Computed values

Within r2SCAN meta-GGA, Ba2MoO5 [I4mm] (remark: signs depend on the cell's orientation) is found to have a second-harmonic coefficient (d33) of 2.01 pm/V and a second-harmonic coefficient (d31) of 0.83 pm/V. Within r2SCAN meta-GGA, NaBaBi [P-62m] (remark: signs depend on the cell's orientation) is found to have a second-harmonic coefficient (d11) of 47.5 pm/V. monoclinic ZrSnGe2O7 [C2, monoclinic] was studied in r2SCAN meta-GGA (remark: signs depend on the cell's orientation), where its second-harmonic coefficient (d22) equals 7.00 pm/V, its second-harmonic coefficient (d23) equals 1.50 pm/V, its second-harmonic coefficient (d16) equals -1.48 pm/V and its second-harmonic coefficient (d14) equals -1.00 pm/V. Within r2SCAN meta-GGA, ScAl7N8 [Cm] (remark: signs depend on the cell's orientation) is found to have a second-harmonic coefficient (d32) of 3.09 pm/V, a second-harmonic coefficient (d33) of -2.99 pm/V, a second-harmonic coefficient (d13) of -1.92 pm/V, a second-harmonic coefficient (d12) of -1.91 pm/V, a second-harmonic coefficient (d11) of -0.71 pm/V and a second-harmonic coefficient (d31) of -0.15 pm/V. Within r2SCAN meta-GGA, hexagonal C3S [P6_3mc, hexagonal] (remark: signs depend on the cell's orientation) is found to have a second-harmonic coefficient (d33) of -0.95 pm/V and a second-harmonic coefficient (d31) of 0.68 pm/V. triclinic ZnInAlTe3Se [P1, triclinic] was studied in r2SCAN meta-GGA (remark: signs depend on the cell's orientation), where its second-harmonic coefficient (d13) equals -2.42 pm/V, its second-harmonic coefficient (d11) equals -1.66 pm/V, its second-harmonic coefficient (d33) equals -1.66 pm/V and its second-harmonic coefficient (d16) equals -0.97 pm/V. orthorhombic C6H4Cu2N2S2 [Ama2, orthorhombic] was studied in r2SCAN meta-GGA (remark: signs depend on the cell's orientation), where its second-harmonic coefficient (d31) equals 12.9 pm/V, its second-harmonic coefficient (d33) equals 6.09 pm/V and its second-harmonic coefficient (d32) equals 1.05 pm/V. orthorhombic Ba2YGaS5 [Cmc2_1, orthorhombic] was studied in r2SCAN meta-GGA (remark: signs depend on the cell's orientation), where its second-harmonic coefficient (d31) equals -5.93 pm/V, its second-harmonic coefficient (d32) equals 4.84 pm/V and its second-harmonic coefficient (d33) equals 3.59 pm/V. Within r2SCAN meta-GGA, tetragonal La2Be2GeO7 [P-42_1m, tetragonal] (remark: signs depend on the cell's orientation) is found to have a second-harmonic coefficient (d14) of 0.44 pm/V. Within r2SCAN meta-GGA, elemental silicon clathrate VIII (remark: signs depend on the cell's orientation) is found to have a second-harmonic coefficient (d14) of -19.1 pm/V. orthorhombic Cu3VSe2S2 [Cmm2, orthorhombic] was studied in r2SCAN meta-GGA (remark: signs depend on the cell's orientation), where its second-harmonic coefficient (d33) equals -8.23 pm/V, its second-harmonic coefficient (d32) equals -6.22 pm/V and its second-harmonic coefficient (d31) equals 5.28 pm/V. Within r2SCAN meta-GGA, Se3S2 [Cc] (remark: signs depend on the cell's orientation) is found to have a second-harmonic coefficient (d11) of 34.6 pm/V, a second-harmonic coefficient (d13) of -11.0 pm/V, a second-harmonic coefficient (d33) of -9.97 pm/V, a second-harmonic coefficient (d31) of 7.44 pm/V, a second-harmonic coefficient (d12) of 5.22 pm/V and a second-harmonic coefficient (d32) of 3.10 pm/V.